Computed values

Calculations on ScGaN2 (space group P1) with TM yield an excess enthalpy over a mechanical mixture of F-43m GaN and F-43m ScN of 71.69 meV/atom.